Calculated properties

Within DFT (r2SCAN), a (010)-oriented surface of Sn2Pt2VSc (space group Pmn2_1) (VPtSn termination above Pt) is found to have a Δz of surface Sn (positive away from the slab center) of 0.14 Å, a Δz of surface V (positive away from the slab center) of -0.19 Å and a Δz of surface Pt (positive away from the slab center) of -0.14 Å.

A (110)-oriented surface of C3H6MnN4O4 (space group Pca2_1) (H termination above H3O, from the bulk band edges) was studied in r²SCAN+rVV10, where its electron affinity χ equals 2.6 eV.

Ca vacancy in Ca3MgO4 (space group Cmmm) (site 2a at 0 0 0) was studied in r²SCAN with HSE06 band edges (remark: further charges may be stable), where its (2-/-) double acceptor level above the valence band equals 1.17 eV and its (2-/-) double acceptor level below the conduction band equals 4.45 eV.

The Sr_Zr–V_O center in monoclinic zirconium(IV) oxide was studied in hybrid DFT (HSE06) (remark: shallow levels aren't counted), where its most negative stable charge state equals -2 e.

The As_Si–Sb_Si center in zinc-blende SiGe (alloy with ordered site occupancy) was studied in hybrid DFT (HSE06) (remark: shallow levels aren't counted), where its highest stable charge state equals 2 e and its most negative stable charge state equals 1 e.

Si_Ga in Al2Ga3P3S3 (space group Pmm2) (1a site (0, 0, 0), most favorable growth conditions for the defect) was studied in r²SCAN with HSE06 band edges (remark: further charges may be stable), where its formation energy in the +1 charge state with the Fermi level at the valence band maximum equals -1.04 eV, its formation energy in the 0 charge state with the Fermi level at the valence band maximum equals 1.50 eV and its formation energy in the -1 charge state with the Fermi level at the valence band maximum equals 3.96 eV.

Within r²SCAN with HSE06 band edges, V_O in C2A (space group Fmmm) (8f (0.25, 0.25, 0.25), growth conditions giving the lowest defect formation energy) (remark: further charges may be stable) is found to have a formation energy in the +2 charge state with the Fermi level at the valence band maximum of -5.07 eV, a formation energy in the +1 charge state with the Fermi level at the valence band maximum of -2.13 eV and a formation energy in the 0 charge state with the Fermi level at the valence band maximum of 1.64 eV.

Within DFT (r2SCAN), a (10-10)-oriented surface of Nb3NiS6 (space group P6_322) (a half-occupied layer of Nb2S4 termination above NiNb2S4) is found to have a half the trace of the surface stress tensor (tensile positive) of 0.1 N/m.

A neutral As vacancy in In2AsSe (space group R-3m) (As-rich) was studied in DFT (r2SCAN), where its unrelaxed E_form equals 1.98 eV.

N on S's site in Mg3Se2S (space group Cc) (in the growth that favours it most) was studied in r²SCAN+rVV10 with HSE06 band edges (remark: further charges may be stable), where its formation energy in the +2 charge state with the Fermi level at the valence band maximum equals 2.18 eV, its formation energy in the +1 charge state with the Fermi level at the valence band maximum equals 2.42 eV, its formation energy in the 0 charge state with the Fermi level at the valence band maximum equals 2.02 eV and its formation energy in the -1 charge state with the Fermi level at the valence band maximum equals 3.24 eV.

The (001) surface of BaZnP2O7 (space group P-1) (ending in BaO over 2 O, from the bulk band edges) was studied in DFT (r2SCAN), where its ionization energy equals 6.2 eV.

Within DFT (r2SCAN), a (001)-oriented surface of Ca3SiN3F (space group C2/c) (CaF termination above N) (remark: The ionisation energy lies outside the usual range, so it may be wrong) is found to have a half the trace of the surface stress tensor (tensile positive) of 0.5 N/m.

Within DFT (r2SCAN), the (110) surface of ZnGaON (space group Pca21) (ending in ZnO over GaN, from the bulk band edges) is found to have an electron affinity χ of 4.3 eV.

Within r²SCAN+rVV10, Hg4TeS3 (space group Pmn21) is found to have a shortest Hg–S bond length of 2.54 Å and a shortest Hg–Te bond length of 2.80 Å.

Praseodymium on the copper site in nowackiite (Cu₆Zn₃As₄S₁₂) (9b position, fractional coordinates 0.05, 0.17, 0.68, optimal growth conditions for forming the defect) was studied in r²SCAN with HSE06 band edges (remark: further charges may be stable), where its formation energy in the +2 charge state with the Fermi level at the valence band maximum equals 1.96 eV, its formation energy in the +1 charge state with the Fermi level at the valence band maximum equals 2.29 eV and its formation energy in the 0 charge state with the Fermi level at the valence band maximum equals 2.58 eV.

V_S in CdAg4Si2S7 (space group Cc) (4a site (0.43, 0.28, 0.94), most favorable growth conditions for the defect) was studied in r²SCAN with HSE06 band edges (remark: further charges may be stable), where its formation energy with the Fermi level at midgap equals 1.77 eV.

Within r²SCAN+rVV10, a (100)-oriented surface of In4HgTe2Se (space group P2/m) (HgSe termination above 2 In and, on the other side, 2 In termination above 2 Te) is found to have a mean surface excess energy per unit area of 0.49 J m-2 and a mean surface stress (fxx + fyy)/2 (tension positive) of 0.4 N/m.

MoTaS4 (space group Cm) was studied in r²SCAN+rVV10, where its calculated energy band gap equals 0.1 eV.

Within r²SCAN with HSE06 band edges, Mg on Sc's site in YScO2Se (space group P21/m) (in the growth that favours it most) (remark: further charges may be stable) is found to have a formation energy in the 0 charge state with the Fermi level at the valence band maximum of 1.35 eV and a formation energy in the -1 charge state with the Fermi level at the valence band maximum of 1.74 eV.

A (101)-oriented surface of NiCa2N2 (space group I4/mmm) (Ca termination above N) was studied in DFT (r2SCAN), where its surface energy per unit area equals 1.3 J m-2.

The (110) surface of NiMoO4 (space group Cmcm) (ending in O over Mo and 3 O, from the bulk band edges) was studied in hybrid DFT (HSE06), where its electron affinity χ equals 5.8 eV.

Within r²SCAN+U, a (101)-oriented surface of Fe10O11 (space group P-1) (O termination above Fe) is found to have an energy separation of unfilled surface states below the conduction-band bottom of 0.23 eV and a half the trace of the surface stress tensor (tensile positive) of 2.4 N/m.

Within hybrid DFT (HSE06), the S_O–V_Ga center in beta-gallium sesquioxide (space group C2/m) (remark: S_O–v_Ga(+3) can rearrange into a lower defect; S_O–v_Ga can rearrange into a lower defect; the host may rearrange around v_Ga(-2); v_Ga can rearrange into a lower defect) is found to have a binding energy (energy released on pairing) for EF = Ev + Eg/2 of 4.67 eV.

Within r²SCAN with HSE06 band edges, V_In in wolframite-type indium orthotantalate (Δμ at the growth limit of lowest defect ΔHf) (remark: further charges may be stable) is found to have a formation energy with the Fermi level at midgap of 2.83 eV.

Ni2CoBr6 (space group C2/m) was studied in r²SCAN+U+rVV10, where its exfoliation energy equals 14.2 meV/Å², its energy of exfoliation equals 56 meV/atom, its IE (monolayer) equals 6.99 eV and its electron affinity of the monolayer equals 4.49 eV.

Within DFT (r2SCAN), the (010) surface of BiAsO4 (space group P21/c) (ending in half a plane of O over O, BiO, As, O, O, As, BiO, O, 2 O and O) is found to have an ESS − EV (filled surface states) of 0.51 eV and a half the trace of the surface stress tensor (tensile positive) of 0.6 N/m.

Within r²SCAN+rVV10 with HSE06 band edges, S vacancy in W2SeS3 (space group Pm) (site 1b at 0.33 0.5 0.24, in the growth that favours it most) is found to have a formation energy in the 0 charge state with the Fermi level at the valence band maximum of 1.85 eV, a formation energy in the -1 charge state with the Fermi level at the valence band maximum of 2.87 eV and a formation energy in the -2 charge state with the Fermi level at the valence band maximum of 4.45 eV.

V_N in TaZn2N3 (space group Cmc2_1) (Wyckoff site 8b, x = 0.16, y = 0.17, z = 0.38) was studied in r²SCAN with HSE06 band edges, where its full width at half maximum of the emission band at room temperature for hole capture at charge 0 equals 0.41 eV.

Within DFT (r2SCAN), the (001) surface of scheelite-type KTcO4 (space group I41/a) (ending in 2 O over KTc) is found to have a half the trace of the surface stress tensor (tensile positive) of 0.3 N/m.

A random alloy of ZrTeS (space group P-3m1) was studied in hybrid DFT (HSE06), where its conduction band edge near k = (0, 0.35, 0.33) relative to the VBM equals 0.70 eV.

Within hybrid DFT (HSE06), Mg_In in In4As3P (space group Pmm2) (Wyckoff site 1b, x = 0, y = 0.5, z = 0.02) is found to have a (-/0) acceptor level above the valence band of 0.02 eV and a (-/0) acceptor level below the conduction band of 0.62 eV.

Within DFT (r2SCAN), a (10-11)-oriented surface of CuPdLa (space group P-6m2) (Pd termination above La and, on the other side, Cu termination above La) is found to have a mean surface excess energy per unit area of 0.95 J m-2 and a mean surface stress (fxx + fyy)/2 (tension positive) of 0.5 N/m.